Relaxed structures from a DFT study of Fe on Ge's site at the 30° Shockley partial in Ge (Fd-3m)

They can include metastable forms and reference structures, such as a clean host or a free molecule. Learned potentials proposed many of the starting structures, and made any amorphous part.

The defect in the dipole's cell (FeGe575, net moment 4 μB), relaxed in r2SCAN:
576
Lattice="21.4749 -19.7064 0.976 20.3655 19.7064 -0.8394 0 0 16.0607" pbc="T T T"
Ge 12.508 9.422 -0.341
Ge 28.779 10.253 -0.289
Ge 17.227 6.149 -0.162
Ge 26.492 6.963 -0.195
Ge 26.482 9.414 -0.206
Ge 14.846 10.232 -0.218
Ge 14.882 12.702 -0.19
Ge 21.942 2.865 -0.053
Ge 17.28 3.69 -0.094
Ge 24.247 3.683 -0.086
Ge 24.188 6.137 -0.14
Ge 19.549 6.965 -0.131
Ge 19.531 9.425 -0.139
Ge 21.864 10.217 -0.141
Ge 21.85 12.68 -0.107
Ge 17.224 13.508 -0.119
Ge 24.165 13.506 -0.14
Ge 24.204 15.965 -0.075
Ge 17.282 15.971 -0.042
Ge 19.62 16.803 -0.023
Ge 19.746 -0.414 0.086
Ge 15.199 0.406 0.072
Ge 22.045 0.408 0.063
Ge 12.934 -0.429 0.153
Ge 12.97 -2.9 0.286
Ge 26.891 -2.863 0.268
Ge 29.33 -6.949 0.426
Ge 10.746 -6.302 0.458
Ge 31.665 -6.092 0.528
Ge 10.741 -3.896 0.458
Ge 31.669 -3.595 0.466
Ge 8.409 -7.022 0.583
Ge 6.14 -2.897 0.701
Ge 34.04 -2.836 0.881
Ge 6.204 -0.411 0.876
Ge 3.947 0.427 0.977
Ge 41.295 -0.43 1.113
Ge 39.009 0.413 1.175
Ge 4.234 2.886 1.205
Ge 6.602 3.688 1.281
Ge 34.262 -0.387 1.351
Ge 6.649 6.156 1.369
Ge 34.563 3.768 1.497
Ge 34.584 6.207 1.541
Ge 8.997 6.94 1.58
Ge 11.346 10.268 1.64
Ge 32.257 3 1.719
Ge 13.711 6.136 1.745
Ge 29.955 7.013 1.67
Ge 29.941 9.452 1.694
Ge 9.599 -0.654 1.793
Ge 11.434 2.81 1.752
Ge 13.753 3.67 1.831
Ge 27.662 6.159 1.804
Ge 16.038 6.958 1.828
Ge 16.021 9.423 1.8
Ge 25.301 10.213 1.799
Ge 25.308 12.668 1.85
Ge 18.46 2.867 1.938
Ge 25.416 2.87 1.926
Ge 20.771 3.692 1.942
Ge 27.71 3.704 1.858
Ge 20.716 6.152 1.89
Ge 23.03 6.977 1.858
Ge 22.983 9.434 1.896
Ge 18.352 10.219 1.872
Ge 18.384 12.685 1.89
Ge 20.712 13.505 1.92
Ge 30.091 -0.393 2.018
Ge 25.553 0.413 2.017
Ge 20.754 15.969 1.979
Ge 23.074 16.803 1.956
Ge 16.287 -0.418 2.133
Ge 23.253 -0.414 2.059
Ge 11.748 0.383 2.133
Ge 18.587 0.411 2.091
Ge 18.766 -16.819 2.197
Ge 21.088 -15.988 2.174
Ge 21.069 -3.688 2.209
Ge 16.422 -2.875 2.225
Ge 23.382 -2.87 2.213
Ge 21.14 -13.528 2.251
Ge 16.526 -12.688 2.308
Ge 23.466 -12.709 2.266
Ge 16.527 -10.237 2.334
Ge 23.482 -10.246 2.298
Ge 18.838 -9.419 2.294
Ge 25.811 -9.432 2.345
Ge 18.814 -6.963 2.28
Ge 25.8 -6.967 2.324
Ge 14.172 -6.165 2.346
Ge 21.127 -6.146 2.269
Ge 14.128 -3.71 2.291
Ge 28.086 -3.68 2.32
Ge 28.129 -6.146 2.405
Ge 9.58 -3.011 2.432
Ge 30.407 -2.82 2.398
Ge 32.241 0.643 2.358
Ge 30.493 -10.279 2.51
Ge 11.895 -9.46 2.456
Ge 11.88 -7.021 2.479
Ge 32.844 -6.952 2.571
Ge 7.248 -6.221 2.609
Ge 7.276 -3.781 2.655
Ge 35.194 -6.169 2.783
Ge 7.579 0.378 2.8
Ge 35.24 -3.701 2.87
Ge 37.609 -2.901 2.949
Ge 2.832 -0.428 2.978
Ge 0.546 0.414 3.041
Ge 37.893 -0.442 3.175
Ge 35.637 0.398 3.275
Ge 7.802 2.825 3.271
Ge 35.698 2.884 3.451
Ge 10.177 6.081 3.624
Ge 33.428 7.012 3.568
Ge 10.173 3.585 3.686
Ge 31.098 3.886 3.693
Ge 31.09 6.293 3.691
Ge 12.511 6.938 3.726
Ge 12.515 9.423 3.679
Ge 28.779 10.235 3.731
Ge 26.497 6.974 3.819
Ge 26.464 9.427 3.81
Ge 14.852 10.236 3.802
Ge 14.877 12.709 3.831
Ge 14.946 2.851 3.883
Ge 28.868 2.893 3.864
Ge 17.268 3.675 3.923
Ge 24.251 3.693 3.93
Ge 17.214 6.134 3.852
Ge 24.187 6.153 3.871
Ge 19.526 6.974 3.879
Ge 19.566 9.436 3.864
Fe 21.839 10.234 3.859
Ge 21.869 12.649 3.91
Ge 17.219 13.509 3.898
Ge 24.161 13.521 3.866
Ge 24.233 15.98 3.933
Ge 28.906 0.421 3.997
Ge 21.949 2.869 3.958
Ge 17.269 15.972 3.983
Ge 19.606 16.802 4
Ge 19.795 -0.41 4.088
Ge 26.64 -0.413 4.078
Ge 15.072 0.399 4.121
Ge 22.094 0.412 4.064
Ge 22.221 -16.819 4.176
Ge 17.635 -15.983 4.228
Ge 24.56 -15.988 4.196
Ge 17.595 -3.693 4.233
Ge 24.561 -3.694 4.245
Ge 19.898 -2.868 4.205
Ge 12.764 -0.458 4.232
Ge 17.673 -13.524 4.296
Ge 24.621 -13.526 4.277
Ge 19.987 -12.703 4.268
Ge 26.96 -12.715 4.342
Ge 19.995 -10.243 4.298
Ge 22.315 -9.426 4.301
Ge 15.346 -6.971 4.342
Ge 22.294 -6.966 4.286
Ge 24.616 -6.153 4.315
Ge 17.652 -6.149 4.289
Ge 12.969 -2.905 4.308
Ge 26.877 -2.862 4.286
Ge 13.068 -10.263 4.432
Ge 26.987 -10.244 4.367
Ge 15.368 -9.422 4.351
Ge 29.336 -6.949 4.439
Ge 29.326 -9.433 4.489
Ge 10.696 -6.175 4.483
Ge 31.675 -6.096 4.538
Ge 10.681 -3.712 4.49
Ge 31.687 -3.602 4.474
Ge 8.402 -7.023 4.599
Ge 6.188 -2.919 4.705
Ge 6.404 -0.453 4.823
Ge 34.077 -2.859 4.877
Ge 4.099 0.407 4.941
Ge 32.311 0.637 4.926
Ge 41.228 -0.43 5.173
Ge 38.941 0.411 5.248
Ge 4.256 2.877 5.209
Ge 34.448 -0.425 5.257
Ge 6.617 3.679 5.277
Ge 6.658 6.15 5.374
Ge 34.586 3.776 5.479
Ge 34.592 6.213 5.55
Ge 32.29 2.989 5.599
Ge 9.003 6.939 5.59
Ge 29.95 7.018 5.738
Ge 29.94 9.455 5.734
Ge 11.345 10.27 5.657
Ge 11.403 2.793 5.783
Ge 13.7 6.124 5.767
Ge 27.655 6.162 5.823
Ge 16.032 6.95 5.842
Ge 16.019 9.417 5.826
Ge 22.97 9.435 5.831
Ge 25.294 10.214 5.838
Ge 30.265 -0.367 5.925
Ge 18.464 2.867 5.948
Ge 25.41 2.871 5.947
Ge 13.736 3.652 5.851
Ge 27.703 3.707 5.868
Ge 20.717 6.151 5.883
Ge 23.029 6.977 5.884
Ge 18.351 10.216 5.85
Ge 18.388 12.681 5.897
Ge 25.301 12.668 5.856
Ge 20.713 13.519 5.897
Ge 20.774 3.691 5.952
Ge 20.759 15.979 5.992
Ge 23.085 16.808 5.959
Ge 16.325 -0.42 6.099
Ge 23.224 -0.415 6.107
Ge 18.615 0.411 6.073
Ge 25.515 0.414 6.081
Ge 18.755 -16.82 6.221
Ge 21.079 -15.986 6.197
Ge 21.066 -3.689 6.227
Ge 16.426 -2.876 6.232
Ge 23.377 -2.871 6.231
Ge 21.135 -13.525 6.27
Ge 16.532 -12.684 6.317
Ge 23.461 -12.702 6.284
Ge 16.528 -10.234 6.348
Ge 23.483 -10.24 6.313
Ge 18.839 -9.418 6.311
Ge 18.812 -6.963 6.3
Ge 25.808 -6.959 6.338
Ge 21.125 -6.146 6.287
Ge 14.134 -3.714 6.312
Ge 28.104 -3.662 6.329
Ge 11.573 0.357 6.256
Ge 11.895 -9.464 6.442
Ge 25.814 -9.426 6.362
Ge 11.885 -7.027 6.441
Ge 14.178 -6.168 6.354
Ge 28.14 -6.134 6.415
Ge 30.438 -2.803 6.398
Ge 30.494 -10.281 6.525
Ge 32.839 -6.95 6.592
Ge 7.24 -6.225 6.63
Ge 9.547 -3 6.582
Ge 7.253 -3.788 6.701
Ge 35.185 -6.163 6.808
Ge 35.226 -3.692 6.906
Ge 2.901 -0.424 6.936
Ge 7.393 0.416 6.926
Ge 37.587 -2.89 6.974
Ge 0.613 0.416 7.01
Ge 37.742 -0.421 7.242
Ge 9.528 -0.648 7.256
Ge 7.766 2.848 7.306
Ge 35.44 0.447 7.359
Ge 35.655 2.914 7.475
Ge 10.167 6.085 7.644
Ge 33.432 7.012 7.581
Ge 10.154 3.592 7.708
Ge 31.156 3.701 7.691
Ge 31.138 6.164 7.696
Ge 12.504 6.938 7.742
Ge 12.509 9.422 7.696
Ge 28.774 10.254 7.749
Ge 26.49 6.964 7.838
Ge 26.475 9.416 7.828
Ge 14.846 10.233 7.818
Ge 14.882 12.703 7.84
Ge 29.074 0.446 7.949
Ge 14.965 2.855 7.895
Ge 28.867 2.894 7.871
Ge 17.28 3.689 7.935
Ge 24.246 3.684 7.949
Ge 17.227 6.149 7.864
Ge 24.185 6.139 7.889
Ge 19.549 6.964 7.889
Ge 19.529 9.425 7.87
Ge 21.859 10.223 7.875
Ge 21.846 12.686 7.907
Ge 17.225 13.51 7.9
Ge 24.163 13.508 7.878
Ge 21.941 2.864 7.973
Ge 17.282 15.973 7.987
Ge 24.204 15.967 7.952
Ge 19.618 16.812 8.011
Ge 19.746 -0.414 8.116
Ge 26.765 -0.411 8.058
Ge 15.199 0.406 8.103
Ge 22.045 0.407 8.092
Ge 22.236 -16.818 8.183
Ge 17.614 -15.985 8.248
Ge 24.573 -15.99 8.2
Ge 17.586 -3.692 8.25
Ge 19.89 -2.87 8.222
Ge 12.934 -0.429 8.183
Ge 17.662 -13.525 8.314
Ge 24.627 -13.527 8.285
Ge 19.981 -12.704 8.285
Ge 19.996 -10.244 8.314
Ge 22.316 -9.425 8.317
Ge 22.3 -6.964 8.301
Ge 17.64 -6.149 8.306
Ge 24.623 -6.148 8.328
Ge 24.568 -3.687 8.258
Ge 12.969 -2.9 8.317
Ge 26.891 -2.864 8.297
Ge 26.967 -12.722 8.352
Ge 13.051 -10.247 8.447
Ge 26.988 -10.25 8.38
Ge 15.362 -9.429 8.367
Ge 15.334 -6.977 8.36
Ge 29.325 -9.434 8.503
Ge 29.33 -6.949 8.456
Ge 10.746 -6.303 8.489
Ge 10.74 -3.896 8.489
Ge 31.669 -3.595 8.496
Ge 8.408 -7.022 8.611
Ge 31.665 -6.092 8.557
Ge 6.139 -2.896 8.729
Ge 34.041 -2.836 8.911
Ge 6.204 -0.41 8.907
Ge 3.947 0.429 9.008
Ge 41.294 -0.423 9.145
Ge 39.008 0.416 9.205
Ge 4.233 2.887 9.236
Ge 6.602 3.689 9.313
Ge 34.262 -0.387 9.38
Ge 6.648 6.156 9.4
Ge 34.564 3.767 9.527
Ge 34.585 6.207 9.57
Ge 8.996 6.941 9.611
Ge 32.258 2.999 9.748
Ge 29.957 7.012 9.701
Ge 29.947 9.451 9.724
Ge 11.343 10.268 9.673
Ge 9.599 -0.654 9.824
Ge 11.435 2.811 9.784
Ge 13.713 6.138 9.776
Ge 27.665 6.157 9.832
Ge 16.03 9.424 9.836
Ge 25.312 10.225 9.844
Ge 13.755 3.672 9.861
Ge 27.711 3.701 9.889
Ge 20.712 6.142 9.908
Ge 16.042 6.959 9.856
Ge 23.027 6.957 9.898
Ge 22.999 9.413 9.89
Ge 18.361 10.234 9.879
Ge 18.376 12.697 9.916
Ge 25.309 12.677 9.869
Ge 20.703 13.514 9.928
Ge 30.092 -0.394 10.047
Ge 25.555 0.408 10.048
Ge 18.459 2.865 9.967
Ge 25.418 2.864 9.955
Ge 20.772 3.684 9.971
Ge 20.752 15.974 10.009
Ge 23.074 16.805 9.984
Ge 23.253 -0.415 10.089
Ge 18.587 0.41 10.121
Ge 18.765 -16.817 10.227
Ge 21.087 -15.987 10.204
Ge 21.069 -3.688 10.239
Ge 23.382 -2.871 10.244
Ge 16.287 -0.418 10.164
Ge 11.748 0.384 10.164
Ge 21.139 -13.527 10.281
Ge 16.527 -12.688 10.338
Ge 23.465 -12.709 10.296
Ge 23.482 -10.246 10.328
Ge 18.839 -9.42 10.324
Ge 18.815 -6.964 10.31
Ge 21.128 -6.146 10.299
Ge 14.129 -3.71 10.322
Ge 28.086 -3.681 10.349
Ge 16.422 -2.875 10.256
Ge 16.528 -10.237 10.363
Ge 25.81 -9.432 10.375
Ge 25.8 -6.967 10.354
Ge 14.173 -6.165 10.377
Ge 28.129 -6.147 10.435
Ge 30.406 -2.821 10.428
Ge 32.241 0.642 10.388
Ge 30.49 -10.279 10.543
Ge 11.9 -9.46 10.487
Ge 11.881 -7.021 10.509
Ge 9.58 -3.011 10.463
Ge 32.843 -6.951 10.602
Ge 7.252 -6.219 10.639
Ge 7.275 -3.78 10.683
Ge 35.193 -6.167 10.812
Ge 7.578 0.375 10.832
Ge 35.239 -3.7 10.901
Ge 37.608 -2.9 10.978
Ge 2.831 -0.428 11.008
Ge 0.547 0.417 11.072
Ge 37.893 -0.441 11.206
Ge 35.636 0.398 11.306
Ge 7.801 2.823 11.302
Ge 35.698 2.884 11.481
Ge 33.431 7.011 11.598
Ge 10.172 3.584 11.716
Ge 31.1 3.885 11.723
Ge 10.176 6.081 11.654
Ge 31.093 6.292 11.72
Ge 12.515 9.423 11.71
Ge 12.511 6.938 11.756
Ge 26.505 6.968 11.849
Ge 26.477 9.421 11.841
Ge 14.853 10.238 11.833
Ge 28.789 10.236 11.761
Ge 14.95 2.856 11.914
Ge 28.87 2.89 11.894
Ge 17.219 6.143 11.883
Ge 24.198 6.14 11.903
Ge 19.543 6.958 11.91
Ge 19.524 9.419 11.894
Ge 21.845 10.233 11.896
Ge 14.874 12.711 11.861
Ge 21.857 12.693 11.928
Ge 17.216 13.514 11.928
Ge 24.177 13.51 11.897
Ge 28.906 0.419 12.028
Ge 21.95 2.865 11.989
Ge 17.273 3.682 11.953
Ge 24.254 3.683 11.96
Ge 17.268 15.976 12.014
Ge 24.224 15.971 11.963
Ge 19.606 16.804 12.032
Ge 19.795 -0.412 12.118
Ge 26.642 -0.417 12.108
Ge 22.094 0.409 12.095
Ge 22.22 -16.817 12.206
Ge 24.56 -15.987 12.227
Ge 19.898 -2.868 12.235
Ge 15.074 0.403 12.152
Ge 17.635 -15.981 12.259
Ge 17.672 -13.523 12.327
Ge 24.62 -13.526 12.308
Ge 19.988 -12.703 12.298
Ge 19.995 -10.243 12.329
Ge 22.315 -9.427 12.332
Ge 22.294 -6.967 12.317
Ge 24.616 -6.154 12.345
Ge 17.652 -6.149 12.319
Ge 17.595 -3.694 12.263
Ge 24.561 -3.695 12.276
Ge 12.971 -2.903 12.339
Ge 26.877 -2.865 12.316
Ge 12.767 -0.455 12.262
Ge 26.959 -12.714 12.373
Ge 26.984 -10.244 12.397
Ge 15.372 -9.422 12.38
Ge 15.346 -6.972 12.372
Ge 13.074 -10.264 12.461
Ge 29.322 -9.432 12.519
Ge 29.335 -6.948 12.47
Ge 10.699 -6.174 12.513
Ge 10.682 -3.711 12.521
Ge 31.687 -3.602 12.504
Ge 8.405 -7.022 12.629
Ge 31.674 -6.095 12.569
Ge 6.183 -2.927 12.736
Ge 34.076 -2.858 12.908
Ge 6.4 -0.46 12.853
Ge 4.098 0.406 12.971
Ge 32.311 0.636 12.956
Ge 41.227 -0.429 13.204
Ge 4.256 2.876 13.238
Ge 34.448 -0.425 13.287
Ge 38.94 0.412 13.278
Ge 6.616 3.679 13.307
Ge 6.657 6.149 13.404
Ge 34.586 3.776 13.509
Ge 32.291 2.989 13.63
Ge 34.593 6.213 13.581
Ge 9.002 6.939 13.62
Ge 11.342 10.27 13.685
Ge 11.404 2.793 13.813
Ge 13.702 6.125 13.796
Ge 29.954 7.017 13.767
Ge 29.95 9.454 13.762
Ge 13.737 3.653 13.882
Ge 27.706 3.704 13.897
Ge 20.715 6.143 13.927
Ge 27.661 6.159 13.855
Ge 16.034 6.951 13.875
Ge 23.03 6.956 13.91
Ge 16.028 9.417 13.852
Ge 22.998 9.41 13.895
Ge 18.362 10.227 13.905
Ge 25.312 10.221 13.861
Ge 18.381 12.69 13.931
Ge 25.304 12.672 13.896
Ge 20.709 13.509 13.949
Ge 30.266 -0.368 13.956
Ge 18.464 2.867 13.98
Ge 25.414 2.865 13.977
Ge 20.775 3.686 13.984
Ge 20.762 15.97 14.018
Ge 23.087 16.804 13.993
Ge 16.325 -0.419 14.129
Ge 23.225 -0.416 14.138
Ge 18.615 0.411 14.103
Ge 25.517 0.409 14.111
Ge 21.079 -15.986 14.228
Ge 18.754 -16.819 14.252
Ge 21.135 -13.526 14.301
Ge 16.533 -12.684 14.348
Ge 23.461 -12.703 14.315
Ge 23.482 -10.24 14.345
Ge 18.84 -9.418 14.342
Ge 18.812 -6.963 14.331
Ge 21.125 -6.147 14.318
Ge 14.135 -3.713 14.342
Ge 21.066 -3.689 14.257
Ge 16.427 -2.876 14.262
Ge 23.377 -2.871 14.262
Ge 11.574 0.357 14.286
Ge 16.529 -10.234 14.38
Ge 25.812 -9.425 14.393
Ge 25.807 -6.959 14.368
Ge 14.179 -6.167 14.384
Ge 28.14 -6.134 14.446
Ge 28.104 -3.662 14.36
Ge 30.438 -2.803 14.429
Ge 11.902 -9.464 14.471
Ge 11.886 -7.027 14.472
Ge 30.491 -10.281 14.554
Ge 32.838 -6.95 14.622
Ge 9.547 -3 14.611
Ge 7.245 -6.226 14.662
Ge 7.253 -3.788 14.733
Ge 35.184 -6.162 14.84
Ge 35.225 -3.692 14.936
Ge 37.586 -2.89 15.006
Ge 2.9 -0.427 14.965
Ge 0.613 0.415 15.04
Ge 7.391 0.413 14.955
Ge 9.529 -0.648 15.285
Ge 37.742 -0.421 15.272
Ge 7.764 2.845 15.335
Ge 35.44 0.446 15.39
Ge 35.655 2.914 15.506
Ge 33.433 7.012 15.612
Ge 10.153 3.591 15.738
Ge 31.157 3.701 15.721
Ge 10.166 6.084 15.673
Ge 31.139 6.164 15.728
Ge 12.504 6.938 15.772
Ge 14.966 2.855 15.926
Ge 28.868 2.894 15.903
Ge 29.074 0.446 15.98
Ge 26.766 -0.41 16.09
Ge 22.236 -16.819 16.214
Ge 24.573 -15.991 16.231
Ge 17.614 -15.985 16.28
Ge 17.663 -13.525 16.345
Ge 24.627 -13.528 16.316
Ge 19.981 -12.705 16.316
Ge 19.996 -10.244 16.345
Ge 22.316 -9.425 16.349
Ge 22.3 -6.964 16.331
Ge 17.64 -6.149 16.336
Ge 17.587 -3.691 16.28
Ge 24.568 -3.687 16.289
Ge 19.89 -2.87 16.252
Ge 26.967 -12.723 16.382
Ge 26.988 -10.25 16.41
Ge 15.362 -9.428 16.398
Ge 15.334 -6.977 16.391
Ge 24.623 -6.148 16.359
Ge 13.051 -10.246 16.478
Ge 29.325 -9.434 16.533
